First-principles data

Compound & Symmetry & System & Functional & Remark & Result \\
\hline
lithium niobite (LiNbO$_{2}$) & - & niobium-site cobalt, 25% Co & PBEsol & doubtful: the moment doesn't fit the electron count, so bands are partly filled on this k-mesh & net magnetic moment of the simulation cell (spin only) 3.724 μB; largest atomic spin magnetic moment 2.775 μB \\
Co$_{3}$Ag$_{4}$Cu$_{5}$ & P3m1, No. 156 & copper-site cadmium (site 2 of 5), 20% Cd & TM & doubtful & net magnetic moment of the simulation cell (spin only) 5.085 μB \\
rocksalt strontium oxide & - & strontium-site titanium, 1 in 16 & r2SCAN & - & net magnetic moment of the simulation cell (spin only) 2 μB; largest atomic spin magnetic moment 1.433 μB \\
fergusonite lanthanum niobate & - & niobium-site germanium, 1 in 4 & r2SCAN & - & net magnetic moment of the simulation cell (spin only) 1 μB; largest atomic spin magnetic moment 0.161 μB \\
InCuFe$_{2}$Se$_{4}$ & I$\bar{4}$2m, No. 121 & neutral iron vacancy defect, 32-atom cell & SOGGA11 & doubtful: the moment doesn't fit the electron count, so bands are partly filled on this k-mesh & net magnetic moment of the simulation cell (spin only) 4.525 μB; largest atomic spin magnetic moment 3.267 μB \\
SiN2 & Pa-3 & Ru substituting for Si, 6.25% Ru & TASK & - & net magnetic moment of the simulation cell (spin only) 2.009 μB; largest atomic spin magnetic moment 1.489 μB \\
ordered In$_{0.75}$Ga$_{0.25}$N & P$\bar{4}$m2, No. 115 & gallium-site lead, 1 in 8 & r2SCAN & doubtful: the moment doesn't fit the electron count, so bands are partly filled on this k-mesh & net magnetic moment of the simulation cell (spin only) 0.750 μB; largest atomic spin magnetic moment 0.107 μB \\
fergusonite YNbO4 & C2/c & Gd substituting for Y, 1 in 4 & OFR2 & - & net magnetic moment of the simulation cell (spin only) 7 μB; largest atomic spin magnetic moment 6.647 μB \\
wurtzite MgTe & P63mc & Hf substituting for Mg, 1 in 18 & PBEsol & doubtful: the moment doesn't fit the electron count, so bands are partly filled on this k-mesh & net magnetic moment of the simulation cell (spin only) 1.793 μB; largest atomic spin magnetic moment 0.898 μB \\
Ga$_{5}$Al$_{2}$As$_{4}$Sb$_{3}$ & P1, No. 1 & neutral antimony-on-aluminum antisite defect (next to 3 As and 1 Sb), 42-atom cell & r2SCAN & doubtful & net magnetic moment of the simulation cell (spin only) 0.222 μB; largest atomic spin magnetic moment 0.036 μB \\
LaAl$_{3}$O$_{6}$ & C2/c, No. 15 & lanthanum-site hafnium, 1 in 4 & r²SCAN+D3(BJ) & - & net magnetic moment of the simulation cell (spin only) 1 μB \\
GaNaTe2 & I-42d & silicon-on-gallium substitution, substitution level 1/8 & r2SCAN & - & net magnetic moment of the simulation cell (spin only) 0.999 μB; largest atomic spin magnetic moment 0.166 μB \\
Li$_{2}$CoCrO$_{4}$ & P2/m, No. 10 & cobalt-site nickel, 1 in 8 & r2SCAN & - & net magnetic moment of the simulation cell (spin only) 27 μB; largest atomic spin magnetic moment 2.972 μB \\
In2Ga3P5 & C2 & neutral P interstitial, 30-atom cell & r²SCAN+rVV10 & - & net magnetic moment of the simulation cell (spin only) 1 μB; largest atomic spin magnetic moment 0.220 μB \\
BaNi$_{2}$As$_{2}$O$_{8}$ & R$\bar{3}$, No. 148 & nickel-site aluminum, 1 in 8 & r2SCAN & - & net magnetic moment of the simulation cell (spin only) 13.07 μB; largest atomic spin magnetic moment 1.618 μB \\
C2NH8Br & P21/m & Te substituting for Br, 1 in 4 & AM05 & - & net magnetic moment of the simulation cell (spin only) 1 μB; largest atomic spin magnetic moment 0.434 μB \\
orthorhombic copper germanate & - & germanium-site antimony, 25% Sb & r²SCAN+D3(BJ) & not the ground state & net magnetic moment of the simulation cell (spin only) 3.042 μB; largest atomic spin magnetic moment 0.603 μB \\
α-tungsten trioxide & P4/nmm, No. 129 & tungsten-site silicon, 1 in 8 & optB86b-vdW & doubtful: the moment doesn't fit the electron count, so bands are partly filled on this k-mesh & net magnetic moment of the simulation cell (spin only) 1.777 μB; largest atomic spin magnetic moment 0.862 μB \\
cadmium cyanamide & R$\bar{3}$m, No. 166 & cadmium-site manganese, 12.5% Mn & PBEsol & - & net magnetic moment of the simulation cell (spin only) 5 μB; largest atomic spin magnetic moment 4.252 μB \\
Mg$_{4}$HfSnO$_{8}$ & F$\bar{4}$3m, No. 216 & neutral magnesium vacancy defect, 28-atom cell & PBEsol & - & net magnetic moment of the simulation cell (spin only) 2 μB; largest atomic spin magnetic moment 0.350 μB \\
YScO$_{4}$ & Cm, No. 8 & yttrium-site dysprosium, 1 in 4 & PBEsol & - & net magnetic moment of the simulation cell (spin only) 5 μB; largest atomic spin magnetic moment 4.828 μB \\
CsCdZn$_{3}$As$_{3}$ & Pmm2, No. 25 & neutral arsenic vacancy defect (next to 2 Cd and 2 Zn), 32-atom cell & r²SCAN+rVV10 & doubtful: the moment doesn't fit the electron count, so bands are partly filled on this k-mesh & net magnetic moment of the simulation cell (spin only) 0.584 μB; largest atomic spin magnetic moment 0.089 μB \\
CsGeBrI2 & P1 & neutral I-on-Ge antisite, 30-atom cell & N12 & doubtful & net magnetic moment of the simulation cell (spin only) 0.192 μB; largest atomic spin magnetic moment 0.039 μB \\
Cd$_{3}$InAlO$_{6}$ & R3m, No. 160 & neutral cadmium vacancy defect (site 1 of 3), 33-atom cell & AM05 & - & net magnetic moment of the simulation cell (spin only) 2 μB; largest atomic spin magnetic moment 0.467 μB \\
Ga$_{3}$Al$_{4}$P$_{7}$ & R3, No. 146 & neutral aluminum vacancy defect (site 1 of 2), 28-atom cell & r2SCAN & - & net magnetic moment of the simulation cell (spin only) 3 μB; largest atomic spin magnetic moment 0.376 μB \\
Mo3VSe4Te4 & P3m1 & neutral Te vacancy (site 3 of 4), 36-atom cell & r²SCAN+rVV10 & - & net magnetic moment of the simulation cell (spin only) 3.001 μB; largest atomic spin magnetic moment 1.118 μB \\
NaAg3HfS4 & P-43m & Hg substituting for Na, 1 in 4 & r²SCAN+rVV10 & - & net magnetic moment of the simulation cell (spin only) 1 μB; largest atomic spin magnetic moment 0.350 μB \\
Li$_{4}$CuCl$_{5}$ & R3m, No. 160 & neutral lithium vacancy defect (site 1 of 4), 40-atom cell & LDA & doubtful: the moment doesn't fit the electron count, so bands are partly filled on this k-mesh & net magnetic moment of the simulation cell (spin only) 0.548 μB; largest atomic spin magnetic moment 0.109 μB \\
beta-magnesium orthosilicate & - & silicon-site bismuth, 1 in 4 & TPSS & - & net magnetic moment of the simulation cell (spin only) 1 μB; largest atomic spin magnetic moment 0.232 μB \\
ZnGa$_{2}$SnN$_{4}$ & Pmm2, No. 25 & neutral gallium vacancy defect, 32-atom cell & r²SCAN+rVV10 & doubtful: the moment doesn't fit the electron count, so bands are partly filled on this k-mesh & net magnetic moment of the simulation cell (spin only) 2.877 μB; largest atomic spin magnetic moment 0.710 μB \\
SnSSe & P3m1, No. 156 & selenium-site phosphorus (site 4 of 4), 8.33% P & rev-vdW-DF2 & doubtful: the moment doesn't fit the electron count, so bands are partly filled on this k-mesh & net magnetic moment of the simulation cell (spin only) 0.745 μB; largest atomic spin magnetic moment 0.101 μB \\
KGeVCl$_{6}$ & P312, No. 149 & neutral native potassium interstitial, 27-atom cell & TASK & - & net magnetic moment of the simulation cell (spin only) 7 μB; largest atomic spin magnetic moment 2.408 μB \\